Task: estimate the rev-vdW-DF2 result for the band of the O-H stretch of OH bonded to Hf and In (mixed with the O-H stretch of OH bonded to Hf; one mode per cell) at the reacting site after the step Hf-O-H* + InMe3 → Hf-O-InMe2* + CH4 (earlier: HfCl4 binds at O-H and loses Cl as HCl, then H2O replaces the grafted group's Cl with OH, releasing HCl (three times)) on hydroxylated (101) face of α-cristobalite SiO2 with 4.9 OH nm⁻² present as single silanols (1.6 nm² surface cell) (remark: the product may have lower forms).
Answer: mean length of the bonds involved in the stretch 0.969 Å

Q: What does GGA-PBEsol give for the band of the Si-H stretch of SiH3 bonded to Si (mixed with the Si-H stretch of SiH3 bonded to C; one mode per cell) at the reacting site after the step Si2H6(g) → SiH3* + SiH3* (at the two atoms of one dimer (bare Si and bare C)) on otherwise H-covered Si(001)-2×1 (2.4 nm² cell) (remark: the product may have lower forms)?
A: The mean length of the bonds involved in the stretch is 1.500 Å.